When the gas-phase dissociative ionization e⁻ + GeCl3(OtBu) → GeCl2(OtBu) + Cl⁺ + 2 e⁻ is calculated with ωB97M-V//ωB97X-D3(BJ) (remark: not checked against measurements), the thermochemical reaction threshold ΔE(0 K) is 16.85 eV.
We ran PBE0-D3(BJ)//ωB97X-D3(BJ) on the gas-phase dissociative ionization e⁻ + ZrCl4(OH2) → ZrCl3(OH2)⁺ + Cl + 2 e⁻ (remark: not checked against measurements) and found that its thermochemical reaction threshold ΔE(0 K) is 11.11 eV.
We ran PBE0-D3(BJ)//ωB97X-D3(BJ) on the gas-phase dissociative electron attachment e⁻ + SiCl2(NEt2) → SiCl2 + NEt2⁻ (remark: not checked against measurements) and found that its thermochemical reaction threshold ΔE(0 K) is 1.72 eV.
When the reaction SiF2(NH2)(g) + e⁻ → SiF2⁺(g) + NH2(g) + 2e⁻ is calculated with r2SCAN-D4//ωB97X-D3(BJ) (remark: not checked against measurements), the thermochemical reaction threshold ΔE(0 K) is 13.18 eV.
We ran r2SCAN-D4//ωB97X-D3(BJ) on the gas-phase dissociative ionization e⁻ + GeMe2(vinyl) → GeMe2 + C2H3⁺ + 2 e⁻ (remark: not checked against measurements; a structure keeps a stray imaginary mode) and found that its thermochemical reaction threshold ΔE(0 K) is 11.23 eV.
When the gas-phase dissociative electron attachment e⁻ + butyrolactone → C4H5O2⁻ (SMILES O=C1[CH]CCO1) + H (parent molecule: γ-butyrolactone) is calculated with CCSD(T)//ωB97X-D3(BJ) (remark: not checked against measurements), the thermochemical reaction threshold ΔE(0 K) is 2.37 eV.
We ran CCSD(T)//ωB97X-D3(BJ) on the gas-phase ion-pair process e⁻ + P(OH)3 → P(OH)2⁺ + OH⁻ + e⁻ (remark: not checked against measurements) and found that its thermochemical reaction threshold ΔE(0 K) is 9.85 eV.
We ran ωB97M-V//ωB97X-D3(BJ) on the gas-phase dissociative ionization e⁻ + ZnCl(NSi2H6) → Zn(NSi2H6) + Cl⁺ + 2 e⁻ (remark: not checked against measurements) and found that its thermochemical reaction threshold ΔE(0 K) is 17.52 eV.
When the reaction GeCl(NH2)(g) + e⁻ → GeCl⁺(g) + NH2(g) + 2e⁻ is calculated with ωB97M-V//ωB97X-D3(BJ) (remark: not checked against measurements), the thermochemical reaction threshold ΔE(0 K) is 11.06 eV.
When the gas-phase dissociative ionization e⁻ + Nb(NtBu)Cl → Nb(NtBu) + Cl⁺ + 2 e⁻ is calculated with B2GP-PLYP-D3(BJ)//ωB97X-D3(BJ) (remark: not checked against measurements), the thermochemical reaction threshold ΔE(0 K) is 17.70 eV.
We ran r2SCAN-D4//ωB97X-D3(BJ) on the gas-phase ion-pair formation e⁻ + ZnEt(nBu) → ZnEt⁻ + nBu⁺ (rearranged) + e⁻ (remark: not checked against measurements) and found that its thermochemical reaction threshold ΔE(0 K) is 9.05 eV.
When the dipolar dissociation (DD) channel e⁻ + HNC → [CN]⁻ + H⁺ + e⁻ (gas phase) (parent molecule: hydrogen isocyanide) is calculated with CCSD(T)//ωB97X-D3(BJ) (remark: not checked against measurements), the thermochemical reaction threshold ΔE(0 K) is 14.50 eV.
When the gas-phase dissociative ionization e⁻ + Si(allyl)F3 → Si(allyl)F2⁺ + F + 2 e⁻ is calculated with B2GP-PLYP-D3(BJ)//ωB97X-D3(BJ) (remark: not checked against measurements), the thermochemical reaction threshold ΔE(0 K) is 14.18 eV.
We ran B2GP-PLYP-D3(BJ)//ωB97X-D3(BJ) on the gas-phase dissociative electron attachment e⁻ + Se(NMe2)2 → Se(NMe2) + NMe2⁻ (remark: not checked against measurements) and found that its thermochemical reaction threshold ΔE(0 K) is 1.31 eV.
When the reaction MoOBr2(g) + e⁻ → MoBr2⁺(g) + O⁻(g) + e⁻ is calculated with r2SCAN-D4//ωB97X-D3(BJ) (remark: not checked against measurements), the thermochemical reaction threshold ΔE(0 K) is 13.57 eV.
When the gas-phase dissociative electron attachment e⁻ + AlMe(vinyl) → Al(vinyl) + CH3⁻ is calculated with CCSD(T)//ωB97X-D3(BJ) (remark: not checked against measurements), the thermochemical reaction threshold ΔE(0 K) is 1.76 eV.
When the gas-phase electron–GeFBr collision process yielding the GeF⁺ fragment ion, a neutral Br atom and 2 free electrons is calculated with B2GP-PLYP-D3(BJ)//ωB97X-D3(BJ) (remark: not checked against measurements), the thermochemical reaction threshold ΔE(0 K) is 11.07 eV.
We ran ωB97M-V//ωB97X-D3(BJ) on the PF3⁻ + Ag DEA channel of gaseous Ag(PF3) (remark: not checked against measurements) and found that its thermochemical reaction threshold ΔE(0 K) is 0.40 eV.
We ran ωB97M-V//ωB97X-D3(BJ) on the gas-phase dissociative electron attachment e⁻ + 1-C4H8 → allyl + CH3⁻ (parent molecule: 1-butene, allyl: allyl radical) (remark: not checked against measurements) and found that its thermochemical reaction threshold ΔE(0 K) is 3.13 eV.
We ran B2GP-PLYP-D3(BJ)//ωB97X-D3(BJ) on dissociative electron ionisation of isolated Cu(NH2)2 (products: Cu(NH2), NH2⁺, 2 e⁻) (remark: not checked against measurements; the double hybrid and the other functionals disagree) and found that its thermochemical reaction threshold ΔE(0 K) is 12.98 eV.
When the gas-phase dissociative electron attachment e⁻ + AlOF2 → AlF2⁻ + O is calculated with r2SCAN-D4//ωB97X-D3(BJ) (remark: not checked against measurements), the thermochemical reaction threshold ΔE(0 K) is 2.79 eV.
When the gas-phase dissociative ionization e⁻ + SiF3(SMe) → SiF3⁺ + SMe + 2 e⁻ is calculated with PBE0-D3(BJ)//ωB97X-D3(BJ) (remark: not checked against measurements), the thermochemical reaction threshold ΔE(0 K) is 13.11 eV.
We ran r2SCAN-D4//ωB97X-D3(BJ) on dissociative electron capture by gaseous RhFCl2 to give RhCl2⁻ and atomic fluorine (remark: not checked against measurements) and found that its thermochemical reaction threshold ΔE(0 K) is 0.15 eV.
When the gas-phase ion-pair process e⁻ + WF3(NH2) → WF3⁺ + NH2⁻ + e⁻ is calculated with B2GP-PLYP-D3(BJ)//ωB97X-D3(BJ) (remark: not checked against measurements; a ground state's spin is unsure), the thermochemical reaction threshold ΔE(0 K) is 11.62 eV.